HfO2(-111) (monoclinic, hydroxylated, terminal OH 2.3/nm², bridging OH 2.3/nm²), reaction BuSH → SBu* + H* (by S-H scission; BuSH = butanethiol), supercell area of 1.31 nm² by HSE06-D3(BJ)//r2SCAN+rVV10 (remark: r2SCAN+rVV10 missed its lab check on barriers) → activation energy from the adsorbed state 0.09 eV, ΔE_TS (vs. separated reactants) -1.27 eV
bare (110) face of tungsten, reaction [C6H6N]* + Ta(NMe2)5 → NMe2* + [C6H6N]Ta(NMe2)4* (Ta(NMe2)5 = pentakis(dimethylamido)tantalum) at a full inhibitor layer of aniline (bound by aniline → C6H6N* + ½ H2; 2.7 per nm²), less one molecule per cell,, at a gas pressure of 10 Pa, in a 1.48 nm² simulation cell by transition-state theory on r2SCAN+rVV10 (remark: not checked against measurements; from a constrained structure, not a true saddle; with estimated vibrations) → base-10 logarithm of the per-site net rate in s⁻¹ at 150 °C, assuming no competing reactions -15.5, base-10 logarithm of the per-site net rate in s⁻¹ at 250 °C, assuming no competing reactions -13.8, base-10 logarithm of the per-site net rate in s⁻¹ at 350 °C, assuming no competing reactions -12.6
distorted cubic TaN(100), bare, reaction hexyne → C6H9* + H* (by C-H scission, with the H going to the surface's N; hexyne = 3-hexyne), supercell area of 1.54 nm² by rev-vdW-DF2//r2SCAN+rVV10 (remark: not checked against measurements; a structure isn't fully relaxed; its electronic state is in doubt; other bonds change too; the ideal slab's distortion is peculiar to this cell) → energy change of reaction from isolated reactants to adsorbed products -1.79 eV
bare TiN(100) surface, reaction [C6H6N]* + TiBr4 → Br* + [C6H6N]TiBr3 at a full inhibitor layer of aniline (bound by aniline → C6H6N* + ½ H2; 4.5 per nm²), supercell area of 1.78 nm² by rev-vdW-DF2//r2SCAN+rVV10 (remark: not checked against measurements) → ΔE_TS (vs. separated reactants) 1.84 eV, activation energy from the adsorbed state 2.24 eV
bare (111) face of platinum, HfCl4 adsorbed on a full inhibitor layer of trimethoxy(propyl)silane (bound by Si(nPr)(OMe)3 → SiC6H15O3* + ½ H2; 1.8 per nm²), at a gas pressure of 10 Pa, in a 1.67 nm² simulation cell by transition-state theory on optB88-vdW//r2SCAN+rVV10 (remark: not checked against measurements; with estimated vibrations) → log10 of the equilibrium fractional coverage by the intact molecule at 250 °C, ignoring reactions -0.6
amorphous Al2O3 with 7.2×10¹⁴ OH/cm², reaction O-H* + SiHCl3 → O-SiCl3* + H2, supercell area of 1.11 nm² by ωB97M-V//r2SCAN+rVV10 (remark: not checked against measurements; one patch of a glass that a learned potential made; other bonds change too; the slab has a lower form) → energy change of reaction from isolated reactants to adsorbed products -1.40 eV
amorphous WO3 with 4.1 OH per nm² (a model of tungsten's native oxide), carrying the product of O-H* + MoOF4 → O-MoOF3* + HF, reaction MoOF3* + H2 → MoHOF2* + HF, 1.46 nm² cell, gas at 10 Pa by transition-state theory on rev-vdW-DF2//r2SCAN+rVV10 (remark: not checked against measurements; one patch of a glass that a learned potential made; the precursor's own reaction is doubtful) → E_a(from adsorbed state, 250 °C) in the Arrhenius rate law 1.35 eV, decadic logarithm of the rate coefficient in s⁻¹ for reaction out of the adsorbed state at 250 °C -2.9, log10 of the backward rate constant (s⁻¹) at 250 °C 12.1, E_a for desorption of the gaseous product (Arrhenius, 250 °C) 0.38 eV, log10 of the desorption rate constant of the gaseous product in s⁻¹ at 250 °C 11.5, log10 of the fraction of impinging molecules that react at 250 °C -15.3
4H-SiC(0001) surface with each outermost Si atom capped by a single H, reaction Si-H* + Mo(PhEt)2 → Si-Mo(PhEt)(PhEt·H)* (Mo(PhEt)2 = bis(ethylbenzene)molybdenum), supercell area of 0.98 nm² by r2SCAN+rVV10 (remark: this method missed its lab check on barriers; a higher saddle may lie on the way; a lower path may exist; crowded by its periodic images; on the hexagonally stacked one of this polytype's two terraces; other bonds change too) → activation energy from the adsorbed state 3.19 eV
OH/H-terminated Si0.5Ge0.5(100) (Si-OH and Ge-H on every dimer, alternating from side to side along the row), tricarbonyl(trimethylenemethane)ruthenium adsorbed on a full inhibitor layer of (dimethylamino)trimethylsilane (bound by SiMe3(NMe2) + H* → SiC3H9* + C2H7N; 3.3 per nm²), supercell area of 1.22 nm² by transition-state theory on ωB97M-V//r2SCAN+rVV10 (remark: not checked against measurements; one random arrangement of the alloy; with estimated vibrations) → log10 of the molecular desorption rate constant in s⁻¹ at 150 °C 12.5
OH/H-terminated Si(100)-(2×1) (one of each per dimer, all OH on the same side of the dimer row), reaction O-H* + RuCp2 → O-Ru(C5H5)* + CpH (RuCp2 = bis(cyclopentadienyl)ruthenium), at a gas pressure of 10 Pa, in a 1.18 nm² simulation cell by transition-state theory on HSE06-D3(BJ)//r2SCAN+rVV10 (remark: r2SCAN+rVV10 missed its lab check on sticking probabilities; an upper limit; with estimated vibrations) → base-10 logarithm of the per-site net rate in s⁻¹ at 150 °C, assuming no competing reactions -18.0, base-10 logarithm of the per-site net rate in s⁻¹ at 250 °C, assuming no competing reactions -14.4, base-10 logarithm of the per-site net rate in s⁻¹ at 350 °C, assuming no competing reactions -12.1, base-10 logarithm of the per-site net rate in s⁻¹ at 450 °C, assuming no competing reactions -10.5
bare (111) face of rhodium, reaction C4H9S* → C4H9* + S* at a full inhibitor layer of butanethiol (bound by BuSH → C4H9S* + ½ H2; 7.0 per nm²), supercell area of 0.99 nm² by transition-state theory on rev-vdW-DF2//r2SCAN+rVV10 (remark: r2SCAN+rVV10 missed its lab check on layers' densities and losses; a lower path may exist; its electronic state is in doubt; r2SCAN+rVV10's magnetism here may be an artefact; with estimated vibrations) → log10 of the forward rate constant in s⁻¹ at 250 °C -0.5
methylated amorphous SiO2 (a model of SiOCH), with 2.8 Si-CH3 and 1.4 OH per nm², carrying the product of O-H* + Mo(MeCp)(CO)2(NO) → O-Mo(CO)2(NO)* + MeCpH, reaction Mo(CO)2(NO)* + H2 → MoH(CO)2(NO)* + H* (with that H on an atom that held the fragment), supercell area of 1.45 nm² by r2SCAN+rVV10 (remark: one patch of a glass that a learned potential made; the slab may have a lower form) → q_Bader of the reacting O atom at the transition state -1.48 e, q_Bader of the reacting Mo atom at the transition state 1.59 e
amorphous MoO3 with 4.1 OH per nm² (a model of molybdenum's native oxide), reaction Mo(PhEt)2 → Mo(PhEt)* + PhEt (Mo(PhEt)2 = bis(ethylbenzene)molybdenum), 1.46 nm² cell, gas at 10 Pa by transition-state theory on HSE06-D3(BJ)//r2SCAN+rVV10 (remark: r2SCAN+rVV10 missed its lab check on sticking probabilities; a lower path may exist; an upper limit; from a constrained structure, not a true saddle; one patch of a glass that a learned potential made; the final products' energy is unknown; the product isn't quite the equation's; with estimated vibrations) → base-10 logarithm of the per-site net rate in s⁻¹ at 150 °C, assuming no competing reactions 1.3, base-10 logarithm of the per-site net rate in s⁻¹ at 250 °C, assuming no competing reactions 3.4, base-10 logarithm of the per-site net rate in s⁻¹ at 350 °C, assuming no competing reactions 4.0, base-10 logarithm of the per-site net rate in s⁻¹ at 450 °C, assuming no competing reactions 4.0
bare Ta(110) versus amorphous HfO2 with 6.7 OH per nm², initial uptake of tetrakis(dimethylamido)hafnium with no inhibitor, precursor at 10 Pa by transition-state theory on optB88-vdW//r2SCAN+rVV10 (no better than guessing on published processes) (remark: r2SCAN+rVV10 missed its lab check on sticking probabilities; first steps on ideal surfaces, not a film's selectivity; one patch of a glass that a learned potential made; this approach missed its lab check on selectivity; uptake on Ta(110) may be too high) → log10 of the uptake selectivity for Ta(110) over HfO2 (ratio of rates) at 150 °C 0.0, log10 of the uptake selectivity for Ta(110) over HfO2 (ratio of rates) at 250 °C 0.0, log10 of the uptake selectivity for Ta(110) over HfO2 (ratio of rates) at 350 °C 0.0
Ru(0001) surface covered by disordered RuO2 with 3.8 OH/nm² (Ru native-oxide model), HfCl4 adsorbed on a full inhibitor layer of butanethiol (bound by BuSH + OH* → C4H9S* + H2O; 3.8 per nm²), at a gas pressure of 10 Pa, in a 1.57 nm² simulation cell by transition-state theory on optB88-vdW//r2SCAN+rVV10 (remark: not checked against measurements; its electronic state is in doubt; one patch of a glass that a learned potential made; with estimated vibrations) → log10 of the equilibrium fractional coverage by the intact molecule at 250 °C, ignoring reactions -2.9
a-Si3N4 with an areal density of 4.3 per nm² for NH2 and 4.3 per nm² for NH, reaction N-H* + MoCl5 → N-MoCl4* + HCl at a full inhibitor layer of butyltrihydroxysilane (bound by Si(nBu)(OH)3 + NH2* → SiC4H11O3* + NH3; 3.4 per nm²), supercell area of 1.16 nm² by r2SCAN+rVV10 (remark: not checked against measurements; a higher saddle may lie on the way; from a constrained structure, not a true saddle; its edge-sharing tetrahedra may be unusually reactive; one patch of a glass that a learned potential made; the slab has a lower form) → ΔE_TS (vs. separated reactants) 2.16 eV, ΔE_TS = E_TS(with inhibitor) − E_TS(without inhibitor), best site on each surface 3.15 eV
bare (111) face of copper, reaction [C4H9S]* + Cu(hfac)2 → hfac* + [C4H9S]Cu(hfac) (Cu(hfac)2 = bis(hexafluoroacetylacetonato)copper) at a full inhibitor layer of butanethiol (bound by BuSH → C4H9S* + ½ H2; 6.1 per nm²), less one molecule per cell,, supercell area of 1.48 nm² by r2SCAN+rVV10 (remark: not checked against measurements; a surface atom is drawn up, over an unknown barrier; from a constrained structure, not a true saddle; the adsorbed precursor is ionized, so this holds only at about one per cell) → activation energy from the adsorbed state 2.47 eV
bare (0001) face of ruthenium, reaction Hf(NMe2)4 → Hf(NMe2)3* + NMe2* (Hf(NMe2)4 = tetrakis(dimethylamido)hafnium) at a full inhibitor layer of 1-hexene (bound by BuCHCH2 → C6H11* + ½ H2; 4.4 per nm²), at a gas pressure of 10 Pa, in a 1.57 nm² simulation cell by transition-state theory on optB88-vdW//r2SCAN+rVV10 (remark: not checked against measurements; from a constrained structure, not a true saddle; with estimated vibrations) → decadic logarithm of the rate coefficient in s⁻¹ for reaction out of the adsorbed state at 250 °C -33.6
AlN(0001), with NH2 on three in four of the top Al atoms and NH3 on the rest, carrying the product of N-H* + Ru(EtCp)(dmpd) → N-Ru(EtCp)* + Hdmpd, reaction Ru(EtCp)* + H2 → RuH* + EtCpH, 1.00 nm² cell by HSE06-D3(BJ)//r2SCAN+rVV10 (remark: not checked against measurements; the polar slab has an unscreened field; the precursor's own reaction is doubtful) → energy change of reaction from isolated reactants to adsorbed products 0.87 eV
bare (110) face of molybdenum, reaction MoCl5 → MoCl4* + Cl* at a full inhibitor layer of phenylphosphonic acid (bound by PhPO3H2 → PC6H6O3* + ½ H2; 2.0 per nm²), at a gas pressure of 10 Pa, in a 1.54 nm² simulation cell by transition-state theory on r2SCAN+rVV10 (remark: not checked against measurements; each molecule is taken to wait as the bound ion; from a constrained structure, not a true saddle; other bonds change too; the inhibitors move aside, over an unknown barrier; with estimated vibrations) → log10 of the backward rate constant (s⁻¹) at 400 °C -2.5